formula; case; functional; remark; result
amorphous Ga-Zn oxide (Ga:Zn = 1:1); "Zn atom (neighbours O at 1.97, 2.07, 2.08 and 2.22 Å; H at 1.65 Å; nearest metal Zn at 2.97 Å; 1.65 Å from the defect) at interstitial H (charge -1; as H on metal; nearest metals Zn at 1.7 Å, Zn at 1.8 Å, Ga at 3.0 Å, Ga at 3.1 Å and Ga at 3.1 Å)"; r2SCAN; "such values missed their lab check; a learned potential made the glass; usually not the lowest form at this charge"; "nuclear quadrupole coupling constant C_Q of ⁶⁷Zn -24.1 MHz; EFG asymmetry parameter η 0.69"
a-Ga-Zn-O (cation ratio Ga:Zn = 1:2); "Zn atom (bonded to 4 O; 3.46 Å from the defect) at an O vacancy (charge 0; the missing O was bonded to 1 Ga and 2 Zn; nearest metals Zn at 1.3 Å, Ga at 1.6 Å, Zn at 2.2 Å, Zn at 3.4 Å and Ga at 3.4 Å)"; HSE06 on r2SCAN geometries; "such values missed their lab check; a learned potential made the glass"; nuclear quadrupole coupling constant C_Q of ⁶⁷Zn 23.5 MHz